{"compound": "4H-CSi", "space_group": "P6_3mc", "system": "Ag substituting for Si (AgSi), on the 2b site with 4 C neighbours at a mean 1.89 Å", "method": "r²SCAN", "distance from the Ag atom to its nearest neighbour, C (charge 0) [Å]": 2.14, "displacement of the Ag atom from the lattice site (charge 0) [Å]": 0.01, "distance from the Ag atom to its nearest neighbour, C (charge -1) [Å]": 2.14, "displacement of the Ag atom from the lattice site (charge -1) [Å]": 0.01, "distance from the Ag atom to its nearest neighbour, C (charge -2) [Å]": 2.14, "displacement of the Ag atom from the lattice site (charge -2) [Å]": 0.01}